{"formula": "Tl₃In₂I₅", "sg": "C2/m", "xc": "PET-OMat-S (machine-learned potential)", "lowest optical phonon at the zone centre (negative if imaginary) [cm⁻¹]": 22.79}
{"formula": "SrYPt₂P₂", "sg": "P3̄m1", "xc": "PET-OMAD-S (machine-learned potential)", "lowest optical phonon at the zone centre (negative if imaginary) [cm⁻¹]": 67.98}